vanadium aluminum carbide [P6₃/mmc], Mn diffusion via vacancies, Al-site substitutional–vacancy pair, vacancy also on the Al site
functional: PBEsol on r2SCAN geometries
magnetic moment of the manganese atom in the minimum-energy configuration: 2.82 Bohr magnetons

niobium monocarbide [Fm3̄m], Mn diffusion via vacancies, Nb-site substitutional–vacancy pair, vacancy also on the Nb site
functional: PBEsol on r2SCAN geometries
magnetic moment of the manganese atom in the minimum-energy configuration: 2.27 Bohr magnetons

diniobium nitride [P3̄1m], Mn diffusion via vacancies, Nb-site substitutional–vacancy pair, vacancy also on the Nb site
functional: RPBE on r2SCAN geometries
local magnetic moment on Mn in the transition state: 1.94 Bohr magnetons

Ta₄N₅ [I4/m], diffusion of interstitial Mn
functional: optB86b-vdW on r2SCAN geometries
magnetic moment of the manganese atom in the minimum-energy configuration: 3.53 Bohr magnetons